According to r²SCAN-D4//ωB97X-D3(BJ), gaseous Rh(acac)Cl2 (acac: acetylacetonate) has an energy of the singlet relative to the triplet of 23.7 kJ/mol.